Computed values

formula & space group & method & a-axis length [Å] & cell length c [Å] \\
\hline
Ge2Si5C5Sn2 & R3m & r²SCAN & 3.425 & 60.63 \\